DFT results

* amorphous oxide with a metal composition of In:Ga:Zn = 1:1:2, O atom (bonded to 1 In, 1 Ga and 2 Zn; to 1 In, 1 Ga and 1 Zn without the defect; 2.96 Å from the defect) at an O vacancy holding two H (charge +2; as one H on metal and a hydroxyl; the missing O was bonded to 1 Ga and 2 Zn; nearest metals Ga at 1.9 Å, Zn at 2.0 Å, Zn at 2.5 Å, Ga at 3.3 Å and Zn at 3.4 Å): r2SCAN (remark: not checked against measurements; a learned potential made the glass; without the cell's charged background, about 0.2 eV higher per unit of positive charge; with the core hole its sign may differ) initial-state O 1s binding energy relative to the average for oxygen in the defect-free film -0.02 eV, initial-state oxygen 1s core-electron binding energy minus that of the same atom without the defect 0.20 eV
* As vacancy near the Al2O3/In0.5Ga0.5As(001) interface with As termination, distance into In0.5Ga0.5As from interface 1 of 3.8 Å, interface 1 being the upper (001) face of In0.5Ga0.5As with As termination, against Al2O3, neighbours 2 Ga + 2 In: HSE06 (remark: one site in one model) total spin moment in charge state -1 0.00 Bohr magnetons, shortest interatomic distance across the vacant site, Ga-In, for charge state q = -1 2.69 Å
* β-Si3N4(0001) surface terminated with 6.0 NH2 and 6.0 NH per nm², band of the N-H stretch of NH bonded to Hf and Si (one mode per cell) at the reacting site after the step N-H* + N-Hf(NH2)3* → (N)2Hf(NH2)2* + NH3 (earlier: HfCl4 binds at N-H and loses Cl as HCl, then NH3 replaces the grafted group's Cl with NH2, releasing HCl (three times)), lateral cell size 1.5 nm²: PBEsol (remark: not checked against measurements; the product may have lower forms) IR intensity per cell with the field normal to the surface 0.4 km/mol
* hexagonal NbB2 (niobium diboride) [P6/mmm, no. 191], Mg-for-Nb substitution (Mg_{Nb}): r2SCAN Bader charge on Mg 1.70 e, atomic magnetic moment of magnesium 0 Bohr magnetons, defect relaxation volume -0.6 Å^3, d_min(Mg-B) 2.43 Å, d_min(Mg-Nb) 3.10 Å
* 4H-silicon carbide [P63mc, no. 186], Si–O complex (Si_{C}–O_{i}), 4H polytype, charge +1, spin 1/2, on the quasi-cubic site of C, about C1 symmetry, nucleus: Si with 4 C at 1.87 to 1.89 Å, 4.63 Å from the atom with the most spin: PBEsol on HSE06 geometries (remark: this charge is never the stable one; the isotropic part lacks core polarization) ²⁹Si a_iso -51.2 MHz, silicon-29 dipolar hyperfine coupling constant (A∥ − A_iso)/2 -6.81 MHz
* amorphous oxide with a metal composition of In:Ga:Zn = 4:2:3, In atom (neighbours O at 2.07, 2.08, 2.08, 2.23 and 2.38 Å; nearest metal In at 2.97 Å; 6.09 Å from the defect) at an O vacancy holding one H (charge 0; as H on metal; the missing O was bonded to 2 In and 1 Zn; nearest metals Zn at 1.8 Å, In at 1.8 Å, In at 3.3 Å, Ga at 3.5 Å and In at 3.5 Å): HSE06 on r2SCAN geometries (remark: a learned potential made the glass; it may ionize in a larger cell; this form is never the stable one in HSE06) s-orbital spin population in the atom's PAW sphere 0.002 electrons, p contribution to the atom's net spin in its projector augmented-wave (PAW) sphere 0.000 electrons, spin-up minus spin-down d occupation in the atom's PAW sphere 0.001 electrons
* silicon-rich hydrogenated amorphous silicon nitride (SiN:H) with 13% H (modelled as Si52N56H16), reaction Si-H + NH3 → Si-NH2 + H2 of one molecule with one Si-H bond, at one 1.48 Å bond picked for a low transition state, with the attacked Si bonded to 1 H and 3 N, and the leaving H to 1 Si: r2SCAN+rVV10 (remark: barely checked against measurements; the glass is a bond-switching model; other bonds change too; probably about 0.2 eV too low, to judge by coupled cluster on molecules; includes the molecule's move from another atom, where it may react more easily; a higher saddle may lie on the way) reaction barrier measured from the molecule's most stable state beside the bond 1.37 eV
* amorphous oxide with a metal composition of In:Ga:Zn = 2:3:1, O atom (bonded to 4 In; to 3 In without the defect; 3.58 Å from the defect) at interstitial H (charge +1; as a hydroxyl; nearest metals Zn at 2.5 Å, In at 2.7 Å, Zn at 2.7 Å, In at 2.8 Å and Ga at 3.1 Å): HSE06 on r2SCAN geometries (remark: such values missed their lab check; a learned potential made the glass; includes a lasting rearrangement of the glass) ¹⁷O QCC (C_Q) 3.63 MHz